DFT results

a free-standing (10-10) film of 6 cation layers cut from wurtzite (P63mc) GaN, at +2% biaxial strain, bare; r2SCAN+rVV10 (remark: not checked against measurements); avg. cation Bader charge, cation layer no. 1 from surface, avg. of both faces 1.59 e; avg. cation Bader charge, cation layer no. 2 from surface, avg. of both faces 1.62 e; avg. cation Bader charge, cation layer no. 3 from surface, avg. of both faces 1.61 e